First-principles data

HSE06 hybrid DFT run on monoclinic hafnia, complex formed by an O monovacancy and La substituting for Hf (V_O–La_Hf), charge 0, spin 1/2, on the O site with 3 Hf at a mean 2.08 Å, about C1 symmetry, nucleus: O with 4 Hf at 2.15 to 2.29 Å, 2.17 Å from the atom with the most spin finished: principal ¹⁷O hyperfine value (smallest in size) = -13.3 MHz, principal ¹⁷O hyperfine value (middle in size) = -13.7 MHz, principal ¹⁷O hyperfine value (largest in size) = -30.2 MHz, core-polarization part of the isotropic ¹⁷O hyperfine coupling = 3.56 MHz
PBE0-D3(BJ)//ωB97X-D3(BJ) run on gas-phase dissociative ionization e⁻ + AlCl(SMe) → AlCl + SMe⁺ + 2 e⁻ (remark: not checked against measurements) finished: thermochemical threshold energy at 0 K = 11.01 eV
RPBE//rev-vdW-DF2 run on Al(CH3)2Cl* + TiF4* -> Al(CH3)2ClF* + TiF3* on Al-terminated Al3Ti (110) (remark: an adsorbate has partly split; only an estimate, as no saddle converged) finished: activation barrier from the separately adsorbed reactants = 1.06 eV
r2SCAN+rVV10 run on clean amorphous InGaZnO4 surface, surface Zn atom (bonded to 3 O, and to F of the adsorbate; 1.5 Å below the adsorbate-free surface's top heavy atom) beside reacted HF (split into F (on In and Zn) and H (on O)), coverage 0.86 × 10¹⁴ cm⁻² (remark: one small patch, and a learned potential made the glass; other products may be lower) finished: shortest bond length Zn-O = 1.87 Å, longest bond length Zn-O = 2.09 Å, bond length Zn-F (to the adsorbate) = 2.06 Å
HSE06 on r2SCAN geometries run on non-crystalline In–Ga–Zn oxide with [In]:[Ga]:[Zn] = 1:1:2, In atom (neighbours O at 2.05, 2.14, 2.19, 2.22, 2.25 and 2.36 Å; nearest metal Zn at 3.01 Å; 2.95 Å from the defect) at interstitial H (charge +1; as a hydroxyl; nearest metals Zn at 2.4 Å, Zn at 2.6 Å, Zn at 2.9 Å, In at 2.9 Å and In at 3.4 Å) (remark: such values missed their lab check, which had only other elements; a learned potential made the glass) finished: quadrupole coupling C_Q of ¹¹⁵In = -230 MHz, field-gradient asymmetry η = 0.59
transition-state theory on rev-vdW-DF2//r2SCAN+rVV10 run on a-Al2O3 with an OH site density of 7.2 sites/nm², reaction O-[C3H9Si]* + MoO2Cl2 → O-MoO2Cl* + [C3H9Si]Cl at a full inhibitor layer of hexamethyldisilazane (bound by SiMe3(NHSiMe3) + H* → SiC3H9* + SiC3H11N; 2.7 per nm²), less one molecule per cell,, 1.11 nm² surface unit cell, gas-phase pressure of 10 Pa (remark: not checked against measurements; one patch of a glass that a learned potential made; the slab has a lower form; with estimated vibrations) finished: log10 of the rate constant of the reaction from the adsorbed state in s⁻¹ (400 °C) = 2.0
r2SCAN meta-GGA run on C11b MoSi2 with Mo substituted on Si sites at the (114)[1-10] symmetric tilt grain boundary, segregation site: Si, 0.2 Å from the GB plane, GB area per antisite atom 0.81 nm² (remark: not checked against measurements) finished: segregation energy from a substitutional site in bulk MoSi2 (negative if bound) = -3.17 eV
HSE06-D3(BJ)//r2SCAN+rVV10 run on clean bixbyite In2O3(111), reaction In* + NbCl5(g) → [1 Nb in In's place, with 2 Cl adsorbed]* + InCl3(g) at a top In atom (originally bonded to 5 O), surface area of 1.78 nm² per cell (remark: not checked against measurements) finished: reaction energy of the conversion = -4.22 eV
CCSD(T)//ωB97X-D3(BJ) run on gas-phase ion-pair formation e⁻ + n-C6H14 → nBu⁺ (rearranged) + C2H5⁻ + e⁻, parent molecule: hexane (remark: not checked against measurements) finished: thermochemical threshold energy at 0 K = 11.09 eV
scalar-relativistic r2SCAN run on isolated Hf⁰–W⁰ atom pair, putative electronic ground state finished: energy of the next electron configuration found above the lowest (0.4 Å apart) = 0.56 eV, energy of the next electron configuration found above the lowest (0.45 Å apart) = 0.32 eV, energy of the next electron configuration found above the lowest (0.5 Å apart) = 0.03 eV, energy of the next electron configuration found above the lowest (1.5 Å apart) = 0.49 eV, energy of the next electron configuration found above the lowest (1.6 Å apart) = 0.28 eV, energy of the next electron configuration found above the lowest (2 Å apart) = 0.29 eV
DFT (PBEsol) run on a single Sn adatom on Ta(110), unreacted with the surface (remark: the same calculation in r2SCAN+rVV10 missed its lab check; the program warned about an electronic state) finished: binding energy against the free atom (positive if bound) = 4.35 eV
ωB97X-D3(BJ) run on transition state of the gas-phase reaction RuCp2 + SiCl(OSiH3)3 → RuCpCl + Si(OSiH3)3(cyclo[CHCHCHCHCH]), singlet path; second reactant: a molecular model of a chloride; surface modeled: silica finished: magnitude of the imaginary frequency = 108 cm-1, total Hirshfeld charge on the first reactant's atoms = 0.53 e
LAK on r2SCAN geometries run on a-In-Zn-O (cation ratio In:Zn = 1:3), In atom (bonded to 5 O and 1 H; to 6 O without the defect; 1.99 Å from the defect) at an O vacancy holding two H (charge 0; as two H on metals; the missing O was bonded to 1 In and 3 Zn; nearest metals Zn at 1.9 Å, Zn at 2.1 Å, Zn at 2.2 Å, In at 2.3 Å and Zn at 3.0 Å) (remark: such values missed their lab check, which had only other elements; a learned potential made the glass) finished: quadrupole coupling C_Q of ¹¹⁵In = -149 MHz
scalar-relativistic Hartree-Fock run on isolated Ar⁰–Y⁰ atom pair, lowest electronic state found, relative to the separated-atom limit (remark: not checked against measurements) finished: interaction energy (2 Å apart) = 4.773 eV, interaction energy (2.2 Å apart) = 2.496 eV, interaction energy (2.4 Å apart) = 1.398 eV, interaction energy (2.6 Å apart) = 0.870 eV, interaction energy (2.8 Å apart) = 0.595 eV, interaction energy (3 Å apart) = 0.425 eV
r2SCAN+rVV10 run on Sr-doped, O-deficient tetragonal HfO2 (P42/nmc) with Sr on 6.25% of cation sites and compensating vacancies on 3.12% of O sites, fully relaxed, single Hf30Sr2O62 SQS (remark: the tetragonal cell is distorted, and is tetragonal only on average) finished: mean Born effective charge of Sr = 2.60 e, mean Born effective charge of Hf = 5.19 e, mean Born effective charge of O = -2.59 e
DFT-LDA run on BaZrO3 with the perovskite structure, (110) film at +2% biaxial strain, space group Ibam, pseudocubic axes a ≤ b (remark: not checked against measurements) finished: lattice constant a = 4.156 Å, lattice constant b = 4.156 Å, lattice constant c = 4.229 Å, volume per formula unit = 72.98 Å³, mean bond angle at the anions that join octahedra = 172.0 degrees, largest deviation of a cell angle from 90° = 2.0 degrees